{"compound": "Rb4MgP2 (rubidium magnesium phosphide)", "space_group": "R-3m", "system": "on the lattice of Rb4CdP2", "method": "HSEsol", "lowest optical phonon at the zone centre (negative if imaginary) [cm⁻¹]": 38.36}
{"compound": "Zn2BN2Cl", "space_group": "C2/c", "method": "optB88-vdW", "lowest optical phonon at the zone centre (negative if imaginary) [cm⁻¹]": 68.91}
{"compound": "KNaLi2Be4P4", "space_group": "C2/m", "method": "PBEsol", "bulk modulus [GPa]": 52}
{"compound": "In2GaAlSe4 (indium gallium aluminum selenide)", "space_group": "C2", "system": "+4.5% biaxial strain in the (001) plane", "method": "r2SCAN", "energy relative to the unstrained cell [meV/atom]": 2.251}
{"compound": "LaFeF6 (lanthanum iron fluoride)", "space_group": "Fm-3m", "system": "+1.6% biaxial strain in the (110) plane, other dimensions held", "method": "PET-OMat-S (machine-learned potential)", "lowest optical phonon at the zone centre (negative if imaginary) [cm⁻¹]": 43.44}
{"compound": "Mg4SSe2Te", "space_group": "Pmm2", "method": "LDA", "static dielectric constant": 7.3}
{"compound": "In3AlO6 (indium aluminum oxide)", "space_group": "R3", "method": "HSE06", "remark": "doubtful", "hole mass (harmonic mean over directions) [m_e]": 1.536}
{"compound": "AuSnSb (gold tin antimonide)", "space_group": "P3m1", "system": "at 6 GPa", "method": "HSE06", "density of states within about 0.2 eV of the Fermi level [states/eV per atom]": 0.354, "mean Fermi velocity [10⁵ m/s]": 13.50}
{"compound": "SrCaTi2SnO8", "space_group": "Cm", "method": "PBEsol", "mean electronic relative permittivity": 4.372, "long-wavelength refractive index (mean over directions)": 2.091}
{"compound": "BeCd2ZnSe4 (beryllium cadmium zinc selenide)", "space_group": "R3m", "method": "PBEsol", "remark": "without LO-TO splitting", "highest zone-center phonon [cm⁻¹]": 524}
{"compound": "Rh2PdZn3", "space_group": "P4/mmm", "method": "PBEsol", "remark": "without LO-TO splitting", "highest zone-center phonon [cm⁻¹]": 231}
{"compound": "hcp Cu", "method": "HSE06", "density of states within about 0.2 eV of the Fermi level [states/eV per atom]": 0.245, "mean Fermi velocity [10⁵ m/s]": 13.39}
{"compound": "PdGe2 (palladium germanide)", "space_group": "Pnnm", "method": "HSE06", "lowest optical phonon at the zone centre (negative if imaginary) [cm⁻¹]": 54.15}
{"compound": "BeZn2S2Te", "space_group": "P3m1", "method": "r2SCAN", "density [g/cm³]": 4.435, "mean distance to the nearest neighbour [Å]": 2.276, "lattice constant a [Å]": 3.877, "lattice constant c [Å]": 9.535, "mean distance from the Be site to its 4 nearest neighbours [Å]": 2.256}
{"compound": "CuSnO3 (copper tin oxide)", "space_group": "Pnma", "method": "r2SCAN", "largest spin moment on one atom [μB]": 0.669}
{"compound": "Zr2SnN (zirconium tin nitride)", "space_group": "R3m", "system": "on the lattice of Ti2SnN", "method": "HSE12s", "density of states within about 0.2 eV of the Fermi level [states/eV per atom]": 0.233, "mean Fermi velocity [10⁵ m/s]": 8.387}
{"compound": "ScTaO4 (scandium tantalum oxide)", "space_group": "I-4m2", "method": "OFR2", "electron effective mass [electron masses]": 0.49}
{"compound": "V2IrC (vanadium iridium carbide)", "space_group": "R3m", "method": "LDA", "density of states within about 0.2 eV of the Fermi level [states/eV per atom]": 0.625, "mean Fermi velocity [10⁵ m/s]": 2.993}
{"compound": "β-GaS", "space_group": "P63/mmc", "method": "PBEsol+D3", "lowest optical phonon at the zone centre (negative if imaginary) [cm⁻¹]": 29.58}
{"compound": "intermetallic TiCoCuSn", "space_group": "F-43m", "method": "optB88-vdW", "formation energy [eV per atom]": -0.19}
{"compound": "SrCuBr4 (strontium copper bromide)", "space_group": "I4/mcm", "method": "PBEsol+DMFT", "largest lasting moment of a d shell in the paramagnet [μB]": 0.048, "largest instantaneous moment of a d shell [μB]": 0.338, "mass enhancement of the quasiparticles": 1.010}
{"compound": "AlClIBr", "space_group": "P1", "method": "rVV10", "volume [Å³ per atom]": 29.1}
{"compound": "Y2CuZnBi2O2", "space_group": "P-4m2", "method": "r2SCAN", "density [g/cm³]": 7.873, "mean distance to the nearest neighbour [Å]": 2.501, "lattice constant a [Å]": 3.985, "lattice constant c [Å]": 10.05, "mean distance from the Bi site to its 4 nearest neighbours [Å]": 2.746}
{"compound": "B5PAsSb3", "space_group": "R3m", "method": "r2SCAN", "remark": "without LO-TO splitting", "highest zone-center phonon [cm⁻¹]": 752}